Computed values

Compound & Space group & System & Functional & Remark & ΔEB(P 2p) relative to the perfect crystal [eV] \\
\hline
zinc-blende InP & F-43m & N on P's site next to a vacancy of P, charge +3, atom: P with 4 In at 2.53 to 2.61 Å, 4.1 Å from the defect & HSE06 ΔSCF on r2SCAN geometries & such values missed their lab check, which had only other elements; one k-point can split like atoms by about 0.3 eV & 0.84 \\